Compound; Space group; Theory; Remark; Result
Y3ScSi3; Pmc21; r2SCAN; the magnetic order is undecided; magnetic moment 0.2 Bohr magnetons per atom
Fe12V5O26(PO4); C2; HSE06; -; average altermagnetic splitting ⟨ΔE⟩ from HSE06 0.050 eV
antimony pentoxide; C2/c; r2SCAN+rVV10; -; "G-modulus 91 GPa; Young's modulus E 229 GPa"
Mo2O5; Cccm; r2SCAN+U; -; formation energy -1.9 eV atom⁻¹
ZrFe2Cu; Cmcm; r2SCAN; -; mean atomic volume 15 Å³/atom
Ag₂NbO₃ (silver niobium oxide); C2/m; r2SCAN; -; mean atomic volume 15 Å³/atom
CaAl₅P₃ (calcium aluminum phosphide); Pm; r2SCAN; -; mean atomic volume 20 Å³/atom
Hf12Re3Ir49; Fm-3m; r2SCAN, harmonic; -; "lowest Γ-point optical phonon frequency (r2SCAN, negative if imaginary) 80 cm⁻¹; highest zone-centre mode frequency from r²SCAN, neglecting LO–TO splitting 208 cm⁻¹; lowest r2SCAN phonon frequency at zone-boundary points q = G/2 (negative if imaginary) 67 cm⁻¹; largest imaginary phonon frequency (r2SCAN, given as negative, 0 if none) 0 cm⁻¹; ω_max (r2SCAN) 208 cm⁻¹; ⟨ωph⟩ (r2SCAN) 144 cm⁻¹"